TiRe (Pm3̄m), dilute Cr dopant
functional: r2SCAN meta-GGA
remark: it replaces Re; with a chemical potential of -0.52 eV for the replaced atom
solution energy E_sol (elemental solute reference): 0.14 eV

AlB2-type YB2 (P6/mmm), dilute Al solute
functional: r2SCAN meta-GGA
remark: it replaces B; with a chemical potential of -0.94 eV for the replaced atom
solution energy E_sol (elemental solute reference): 0.81 eV